Computed values

When ordered Mg0.25Zn0.75O in I-42m, #121 (+1% uniaxial strain along [100], other dimensions held) is calculated with PBEsol, the strain energy is 0.219 meV per atom and the uniaxial normal stress (compression negative) is 1.635 GPa. When Y2GeO5 in Cmc21 (+2% biaxial strain in the (001) plane, other dimensions held) is calculated with PBEsol, the strain energy is 8.003 meV per atom and the mean in-plane stress σ_∥ (positive = tensile) is 4.580 GPa. We ran rVV10 on SnBr2 in C2/m, #12 (-0.75% uniaxial strain along [100]) and found that its strain energy is 0.061 meV per atom and its uniaxial normal stress (compression negative) is -0.078 GPa. When ScAl2N3 in I-4m2 (-2.25% uniaxial strain along [100]) is calculated with GAM, the strain energy is 4.803 meV per atom and the uniaxial normal stress (compression negative) is -5.957 GPa.